Computed values

RPBE//rev-vdW-DF2 run on breakup of surface-bound Al(CH3)3 into adsorbed Al(CH3)2 and CH3 fragments on the (321) face of molybdenum already carrying 3.0 (CH3)3CN per square nanometer, slab area 1.67 × 10⁻¹⁴ cm² per cell (remark: it may split as it lands; the layer has a lower arrangement that the search missed; the layer rearranges into a higher form than its reference, and a lower one may exist; the search may have missed a lower arrangement of the layer; the reactant is unbound in this method, so this means little) finished: activation barrier from the adsorbed reactant = 0.87 eV
rev-vdW-DF2 run on the reaction N2H4* → 2 NH2* on Ir(211) precovered with 12.8 F per nm², 1.09 nm² cell (remark: this method missed its lab check on clean surfaces' barriers; the layer rearranges into a higher form than its reference, and a lower one may exist) finished: activation barrier from the adsorbed reactant = 1.45 eV, reverse activation barrier from the separately adsorbed products = 1.43 eV, energy of the transition state less that on the clean surface, both relative to the gas = -0.31 eV
optB88-vdW//rev-vdW-DF2 run on decomposition HCOOH* → HCO* + OH* at 1.7 (EtCp) nm⁻² precoverage on Rh(211), slab area 1.78 × 10⁻¹⁴ cm² per cell (remark: the same calculation in rev-vdW-DF2 missed its lab check on clean surfaces' barriers) finished: activation barrier from the adsorbed reactant = 0.56 eV, reverse activation barrier from the separately adsorbed products = 1.12 eV
rev-vdW-DF2 run on the reaction HCOOH* → HCO* + OH* on Ru(10-15) precovered with 1.8 (Cp) per nm², 1.69 nm² cell (remark: this method missed its lab check on clean surfaces' barriers) finished: activation barrier from the adsorbed reactant = 0.43 eV, reverse activation barrier from the separately adsorbed products = 1.61 eV
rev-vdW-DF2 run on surface reaction AlCl3(ads) → AlCl2(ads) + Cl(ads) on CoAl(110) (Al/Co termination, Al precoverage 14.3 nm⁻²), slab area 0.91 × 10⁻¹⁴ cm² per cell (remark: this method missed its lab check on clean surfaces' barriers) finished: activation barrier from the adsorbed reactant = 0.15 eV, energy of the transition state relative to the gas-phase reactant = -2.19 eV
rev-vdW-DF2 run on reaction AlH(N(CH3)3)* → Al(N(CH3)3)* + H* on Al-terminated Ni2Al3(10-11) (remark: this method missed its lab check) finished: activation barrier from the adsorbed reactant = 0.29 eV
RPBE//rev-vdW-DF2 run on cyclo[CH(SiI)CHCHCHCH](ad) → C5H5(ad) + SiI(ad) step on the Si termination of C49-TiSi2(021) (unit cell with a < c < b) finished: activation barrier from the adsorbed reactant = 0.63 eV
r²SCAN+rVV10//rev-vdW-DF2 run on Ti(CH3)Cl3(ads) → Ti(CH2)Cl3(ads) + H(ads) on Ti5Si3(0001) with mixed Si/Ti termination (remark: the same calculation in rev-vdW-DF2 missed its lab check; run without spin, with rev-vdW-DF2's change with spin added; the program warned about an electronic state; it probably has a faster way to split) finished: activation barrier from the adsorbed reactant = 0.48 eV, energy of the transition state relative to the gas-phase reactant = -2.52 eV
r²SCAN+rVV10//rev-vdW-DF2 run on reaction Al(iPr-amd)(C2H5)2* → Al(C2H5)2* + iPr-amd* on Al/Cu-terminated η2-CuAl(001) (axes b < c < a), iPr-amd: N,N'-diisopropylacetamidinate (remark: the same calculation in rev-vdW-DF2 missed its lab check) finished: activation barrier from the adsorbed reactant = 0.01 eV, energy of the transition state relative to the gas-phase reactant = -1.30 eV
rev-vdW-DF2 run on SiI-elimination step cyclo[C(CH3)(SiI)CHCHCHCH]* → (MeCp)* + SiI* on an Si-terminated HfSi(210) slab (cell axes ordered b < c < a) (remark: this method missed its lab check) finished: activation barrier from the adsorbed reactant = 0.57 eV
r²SCAN+rVV10//rev-vdW-DF2 run on the reaction CH3NHC* → CH2NHC* + H* on Co/Si-terminated CoSi2(110) (remark: the same calculation in rev-vdW-DF2 missed its lab check) finished: activation barrier from the adsorbed reactant = 1.33 eV
r²SCAN+rVV10//rev-vdW-DF2 run on the reaction Mo(C6H6)2* → Mo(C6H6)* + C6H6* on Si-terminated tetragonal MoSi2(112) precovered with 6.1 Cl per nm², 1.65 nm² cell (remark: the same calculation in rev-vdW-DF2 missed its lab check on clean surfaces' barriers; the surface itself rearranges; includes a transfer of charge that depends on the cell, and is probably overstated; the barrier may be too high, as the path starts above the reactants' lowest state; the layer rearranges into a higher form than its reference, and a lower one may exist; the search may have missed a lower arrangement of the layer; may include a further rebuilding of the surface; only an estimate, as no saddle converged) finished: activation barrier from the adsorbed reactant = 2.44 eV
r²SCAN+rVV10//rev-vdW-DF2 run on SiH2Cl2* decomposition to SiHCl2* + H* over Co/Si-terminated CoSi(100) with 13.7 atoms/nm² of predeposited silicon, slab area 1.17 × 10⁻¹⁴ cm² per cell (remark: the same calculation in rev-vdW-DF2 missed its lab check on clean surfaces' barriers; the slab's lower magnetic state isn't used) finished: activation barrier from the adsorbed reactant = 0.50 eV, reverse activation barrier from the separately adsorbed products = 1.53 eV, energy of the transition state relative to the gas-phase reactant = 0.08 eV
rev-vdW-DF2 run on SiHI3* → SiHI2* + I* on the Ni-terminated (100) surface of δ-Ni2Si (b < a < c setting) with 2.9 PF3/nm² preadsorbed, slab area 1.05 × 10⁻¹⁴ cm² per cell (remark: this method missed its lab check on clean surfaces' barriers; the layer rearranges into a higher form than its reference, and a lower one may exist; an adsorbate has partly split; an adsorbed state may be short-lived) finished: activation barrier from the adsorbed reactant = 0.28 eV
rev-vdW-DF2 run on CH2CCH(ads) → CHCCH(ads) + H(ads) on RuAl(110) with mixed Al/Ru termination (remark: this method missed its lab check) finished: activation barrier from the adsorbed reactant = 0.71 eV